First-principles data

(110)-oriented ordered Sn₀.₅Ge₀.₅Se surface in Cmc2₁, #36, 8.3 Å film by r2SCAN → surface formation energy 0.13 J/m2
(112̄0)-oriented Mo₂N surface in R3̄m, #166, 7.3 Å film by PBEsol → DOS near EF (about ±0.2 eV) 0.861 states/eV per atom
ordered AlP₀.₆Sb₀.₄ in R3m, #160 by PBE → unit cell dimension a 4.090 angstrom, lattice parameter c 50.38 angstrom, volumetric mass density 3.217 g/cm^3, average nearest-neighbour interatomic distance 2.444 angstrom, closest atom–atom distance 2.384 angstrom
(100)-oriented CuAl₆ surface in C2/m, #12, 8.9 Å film by PBE → calculated VBM–CBM gap 0.00 eV